Simulation summary

At the r²SCAN level, Ca1 Ge2 Rh2 [I4/mmm] shows a rms displacement along one axis at 0 K (Ca) of 0.052 Å, a rms displacement along one axis at 0 K (Rh) of 0.034 Å and a rms displacement along one axis at 0 K (Ge) of 0.038 Å.